Formula & Space group & System & Theory & Remark & Result \\
\hline
Mn₂CsP₂ & I4/mmm & substitutional Se impurity at the P site (Se_{P}), site fraction 1/10 & PBE & - & substitution energy E_sub 0.08 eV \\
AlGa₂As₃ & Imm2 & - & HSE06@PBE & - & computed Eg^dir 1.620 eV \\
pseudocubic cadmium indium selenide & - & neutral Cd vacancy defect (Vac_{Cd}), 28-atom cell, μi = μi(pure element) & r2SCAN & - & energy of formation 2.98 eV \\
ordered SnS₀.₂₅Se₁.₇₅ & Pm & 2D form, 1-layer & HSE06 & - & computed Eg^dir 1.556 eV \\
IrRu₂TiO₈ & Cmm2 & neutral Ru vacancy defect (Vac_{Ru}) (site 1 of 2), 24-atom cell, μi = μi(pure element) & MACE-MPA-0 (machine-learned potential) & - & energy of formation 3.14 eV \\
theta-CuAl₂ & - & neutral Al vacancy defect (Vac_{Al}), Al-rich environment, 24 atoms per supercell & LDA & doubtful: it includes the strain energy of another functional's geometry & energy of formation 1.75 eV \\
Sn₆C₅Ge & P3m1 & substitutional P impurity at the Sn site (P_{Sn}) (site 2 of 6), site fraction 1/18 & r2SCAN & - & a-axis length 3.611 Å; unit cell dimension c 18.52 Å; mean separation between the doped site and its nearest neighbour (NN) 1.785 Å; ΔV_atom/V_atom -1.991 % \\
ordered PdSi₀.₇₅Ge₀.₂₅ & Pm & - & PET-OMAD-S (machine-learned potential) & - & vt (polycrystal) 2.645 km/s; ΘD (elastic) 359.5 K \\